Simulation summary

Na$_{2}$CaP$_{2}$S$_{6}$·8H$_{2}$O in C2/c, O monovacancy (V$_{O}$), Wyckoff position 8f (0.18, 0.17, 0.82) by HSE06 => transition level ε(2+/0) measured from the VBM 0.96 eV, transition level ε(2+/0) measured down from the CBM 3.52 eV
CsPaCl$_{14}$ in P1 by r²SCAN+rVV10 => shortest Cl–Cl bond length 2.08 Å, nearest-neighbour Pa–Cl distance 2.51 Å, nearest-neighbour Cs–Cl distance 3.52 Å
LaY$_{3}$S$_{6}$ (30$\bar{1}$) in P2$_{1}$/m, outermost layer S, subsurface 2 S by r2SCAN => position of filled surface states above the valence band edge 0.49 eV, lowest empty surface level below the bottom of the conduction band 0.21 eV, mean in-plane tensile surface stress 1.0 N/m
orthorhombic triiron boride (100) in Pnma, outermost layer Fe, subsurface B by r2SCAN => on-site magnetic moment μ of the outermost Fe atoms 2.86 μ_B
MAB phase manganese aluminium boride (110), outermost layer half a plane of Al, subsurface B by r2SCAN => WF 4.67 eV
chalcopyrite copper aluminium disulphide, H interstitial (H$_{i}$) by r²SCAN with HSE06 band edges (remark: further charges may be stable) => ZPL of the conduction-band-to-defect transition (initial charge state +1) 1.78 eV, d$_{FC}$ (electron capture, initial charge state +1) 1.67 eV
carbon in Fd$\bar{3}$m, substitutional N atom next to a substitutional Be atom (N$_{C}$–Be$_{C}$) by r2SCAN => E$_{b}$ for (Be$_{C}$-N$_{C}$)$^{•}$ formed from Be$_{C}^{×}$ + N$_{C}^{•}$ (positive = bound) 2.48 eV, E$_{b}$ for (Be$_{C}$-N$_{C}$)$^{×}$ formed from Be$_{C}$′ + N$_{C}^{•}$ (positive = bound) 3.28 eV, E$_{b}$ for (Be$_{C}$-N$_{C}$)′ formed from Be$_{C}$′′ + N$_{C}^{•}$ (positive = bound) 4.22 eV
Ni$_{2}$ScSbO$_{6}$ (11$\bar{2}$0) in R3, outermost layer O, subsurface O, O and Ni$_{2}$ScSb, from the bulk band edges by HSE06 => valence band maximum below the vacuum level 7.91 eV
tetragonal lead(II) titanate in P4mm, F substitutional on O (F$_{O}$), Wyckoff site 1b, x = 0.5, y = 0.5, z = 0.84, growth conditions minimizing the defect formation energy by r²SCAN with HSE06 band edges (remark: further charges may be stable) => E$_{form}$ (E$_{F}$ at midgap) 0.04 eV
L12 Cu$_{3}$Al (111) in Pm$\bar{3}$m, outermost layer Cu$_{3}$Al, subsurface Cu$_{3}$Al by r2SCAN => vertical relaxation of surface aluminum (negative towards the centre of the slab) 0.08 Å, vertical relaxation of surface copper (negative towards the centre of the slab) -0.04 Å
AgCuAl$_{2}$O$_{4}$ in P$\bar{6}$m2, H interstitial (H$_{i}$) by HSE06 => transition level ε(+/0) measured from the VBM 0.75 eV, transition level ε(+/0) measured down from the CBM 1.59 eV, transition level ε(0/-) measured from the VBM 1.89 eV, transition level ε(0/-) measured down from the CBM 0.45 eV
CdGeAsP in I$\bar{4}$2d, configurationally random alloy by HSE06 => calculated E$_{g}$ 1.09 eV
NaTb(SO$_{4}$)$_{2}$·H$_{2}$O (11$\bar{2}$0) in P3$_{1}$21, outermost layer 3 O, subsurface O$_{2}$H$_{2}$, from the bulk band edges by HSE06 (remark: 4f levels left out) => valence band maximum below the vacuum level 9.12 eV
A-site-ordered perovskite CaCu$_{3}$Mn$_{4}$O$_{12}$ by r2SCAN => formation energy -1.81 eV atom⁻¹
BiPaSe$_{4}$ in P2/m by r²SCAN+rVV10 => energy of exfoliation 15.7 meV/Å^2, exfoliation energy 78 meV atom⁻¹, monolayer ionization potential 6.43 eV
rock-salt rubidium chloride, Rb diffusion via vacancies, charge state -1 by CCSD(T) embedded in RPA+ => migration energy for a nearest-neighbour jump of 4.68 Å 0.68 eV
NaCa2Si3O8(OH) in P-1, Na vacancy, in the growth that favours it most by r²SCAN with HSE06 band edges (remark: further charges may be stable) => E$_{form}$ (E$_{F}$ at midgap) -0.07 eV
Ni$_{2}$MnS$_{6}$ in C2/m by r²SCAN+rVV10 => energy of exfoliation 20.0 meV/Å^2, exfoliation energy 63 meV atom⁻¹, monolayer ionization potential 5.93 eV, monolayer electron affinity χ 5.52 eV
rock-salt burnt lime, F substitutional on O (F$_{O}$) by HSE06 (remark: further charges may be stable) => transition level ε(+/0) measured from the VBM 5.27 eV, transition level ε(+/0) measured down from the CBM 0.04 eV
4H-SiC in P63mc, Cu on C's site, site 2a at 0 0 0.19 by r²SCAN with HSE06 band edges (remark: further charges may be stable) => transition level ε(0/-) measured from the VBM 2.69 eV, transition level ε(0/-) measured down from the CBM 0.45 eV, transition level ε(-/2-) measured from the VBM 3.09 eV, transition level ε(-/2-) measured down from the CBM 0.05 eV
wolframite indium orthotantalate in P2/c, Ta interstitial (Ta$_{i}$) by r²SCAN with HSE06 band edges (remark: further charges may be stable) => transition level ε(5+/3+) measured from the VBM 3.11 eV, transition level ε(5+/3+) measured down from the CBM 2.19 eV, transition level ε(3+/2+) measured from the VBM 3.94 eV, transition level ε(3+/2+) measured down from the CBM 1.35 eV, transition level ε(2+/+) measured from the VBM 4.00 eV, transition level ε(2+/+) measured down from the CBM 1.30 eV
Ti0.5Zr0.5Si2 in Cmcm, random alloy by r2SCAN => atomic volume 15.5 A^3/atom
lead bromoiodide in Pnma, O substitutional on I (O$_{I}$) by r²SCAN+rVV10 with HSE06 band edges (remark: further charges may be stable) => ZPL of the conduction-band-to-defect transition (initial charge state 0) 2.53 eV, d$_{FC}$ (electron capture, initial charge state 0) 0.87 eV, mean phonon energy ħω for electron capture at q = 0 24 meV, HR factor S, lower limit (e⁻ capture, charge state 0) 36.5, classical NMP barrier (e⁻ capture, initial charge state 0) 0.79 eV, photoluminescence peak energy for radiative recombination of a conduction-band electron with the defect in charge state 0 1.66 eV
PtSi$_{3}$As$_{2}$ in P1, O substitutional on As (O$_{As}$), Wyckoff position 1a (0.94, 0.56, 0.59) by r²SCAN with HSE06 band edges => ZPL of the conduction-band-to-defect transition (initial charge state +1) 0.51 eV, d$_{FC}$ (electron capture, initial charge state +1) 0.49 eV, mean phonon energy ħω for electron capture at q = +1 11 meV, HR factor S, lower limit (e⁻ capture, charge state +1) 46.3, classical NMP barrier (e⁻ capture, initial charge state +1) 0.00 eV
Au$_{2}$InGa$_{2}$ (10$\bar{1}$1) in P6$_{3}$/mmc, outermost layer InGa, subsurface Au by r2SCAN => WF 4.15 eV
w-aluminium nitride, N monovacancy next to an Al monovacancy (V$_{N}$–V$_{Al}$) by HSE06 (remark: shallow levels aren't counted) => highest stable charge state 3 e, lowest charge at which the defect is stable -2 e
MgZnSe$_{2}$ in R3m, Nd substitutional on Zn (Nd$_{Zn}$), optimal growth conditions for forming the defect by r²SCAN+rVV10 with HSE06 band edges => formation energy in the +1 charge state with the Fermi level at the valence band maximum -0.31 eV, formation energy in the 0 charge state with the Fermi level at the valence band maximum 2.42 eV, formation energy in the -1 charge state with the Fermi level at the valence band maximum 5.58 eV
LuPd$_{2}$Si$_{2}$ (103) in I4/mmm, outermost layer Pd, subsurface Si by r2SCAN => WF 4.25 eV
CaSc2O4 in Cmcm, F on O's site, site 4c at 0 0.45 0.25, in the growth that favours it most by r²SCAN with HSE06 band edges (remark: further charges may be stable) => E$_{form}$ (E$_{F}$ at midgap) -1.83 eV
Li$_{2}$TaNbO$_{6}$ in R3, Mn substitutional on Li (Mn$_{Li}$), Wyckoff position 3a (0, 0, 0) by r²SCAN with HSE06 band edges (remark: further charges may be stable) => transition level ε(4+/3+) measured from the VBM 0.61 eV, transition level ε(4+/3+) measured down from the CBM 4.49 eV, transition level ε(3+/2+) measured from the VBM 2.70 eV, transition level ε(3+/2+) measured down from the CBM 2.40 eV, transition level ε(2+/+) measured from the VBM 2.90 eV, transition level ε(2+/+) measured down from the CBM 2.20 eV
AgZnPS4 in Pna21, Sr on Ag's site, in the growth that favours it most by r²SCAN with HSE06 band edges => E$_{form}$ (E$_{F}$ at midgap) 2.09 eV
Hf$_{3}$ZrSe$_{8}$ in R$\bar{3}$m by r²SCAN+rVV10 => calculated bandgap in the monolayer limit 0.88 eV, calculated monolayer band gap with spin-orbit coupling 0.71 eV